r2SCAN gives a neutral N vacancy in wurtsalt ZnZrN2 [P3m1] a change in net spin moment caused by a single vacancy of 0.00 μ_B.
r2SCAN+rVV10 gives a neutral S vacancy in MgIn2S4 [Fd-3m] a change in net spin moment caused by a single vacancy of 0.00 μ_B.
r2SCAN gives a neutral vacant O site (VO) in NbBa2O4 [I4/mmm] a change in net spin moment caused by a single vacancy of 0.35 μ_B.
r2SCAN+U gives a neutral vacant O site (VO) in W2MnYO8 [P2] a change in net spin moment caused by a single vacancy of -2 μ_B.
r2SCAN+rVV10 gives a neutral Cd vacancy in Cd2ZnTe2Se [Cmc21] a change in net spin moment caused by a single vacancy of 0.00 μ_B.
r2SCAN gives a neutral Pt vacancy in PtSnTe [Pca21] a change in net spin moment caused by a single vacancy of 0.00 μ_B.
r2SCAN+rVV10 predicts that a neutral Cd vacancy in Cd3TeS2 [Fdd2] has a change in net spin moment caused by a single vacancy of 0.00 μ_B.
r2SCAN gives a neutral vacant Al site (VAl) in Al4Ag8Tb [I4/mmm] (remark: 4f moments left out) a change in net spin moment caused by a single vacancy of 0.00 μ_B.
r2SCAN+U gives a neutral O vacancy in InWO4 [Cmmm] a change in net spin moment caused by a single vacancy of 0.00 μ_B.
r2SCAN predicts that a neutral vacant N site (VN) in FeHf4N2 [Cmcm] has a change in net spin moment caused by a single vacancy of 0.07 μ_B.
r2SCAN+rVV10 gives a neutral vacant Bi site (VBi) in BiCs2Sb2 [Fmmm] a change in net spin moment caused by a single vacancy of 1 μ_B.
r2SCAN predicts that a neutral vacant Cu site (VCu) in stannite ZnCu2SiTe4 [I-42m] has a change in net spin moment caused by a single vacancy of 0.00 μ_B.